Computed values

DFT-r2SCAN predicts that rhombohedral nickel rhodium fluoride (NiRhF6) (space group R-3, No. 148) (-1.2% biaxial strain in the (0001) plane) (remark: without LO-TO splitting) has a highest optical phonon frequency at Γ of 569 1/cm. rev-vdW-DF2 gives tetragonal Ti-Nb-Zn compound TiNbZn2 (space group P4/mmm, No. 123) (+2% uniaxial strain along [100]) (remark: without LO-TO splitting) a highest optical phonon frequency at Γ of 281 1/cm. DFT-PBEsol gives AgCd2InO4 (space group I-42m) (remark: without LO-TO splitting) a highest optical phonon frequency at Γ of 548 1/cm. DFT-PBEsol predicts that tetragonal Zn-Li compound Zn9Li (space group P4/mmm, No. 123) (remark: without LO-TO splitting) has a highest optical phonon frequency at Γ of 334 1/cm. DFT (LDA) gives tetragonal AgGa2AsTe2 (space group I-4m2, No. 119) (remark: without LO-TO splitting) a highest optical phonon frequency at Γ of 253 1/cm. DFT-PBEsol gives monoclinic lanthanum yttrium tantalum oxide (LaYTa2O8) (space group P2, No. 3) (remark: without LO-TO splitting) a highest optical phonon frequency at Γ of 790 1/cm. DFT-HSE06 gives monoclinic K2CdBr2Cl2 (space group C2/m, No. 12) (-1.5% biaxial strain in the (001) plane) (remark: without LO-TO splitting) a highest optical phonon frequency at Γ of 227 1/cm. DFT-r2SCAN predicts that rhombohedral Fe-Ni-Ga compound Fe2Ni2Ga (space group R-3m, No. 166) (remark: without LO-TO splitting) has a highest optical phonon frequency at Γ of 261 1/cm.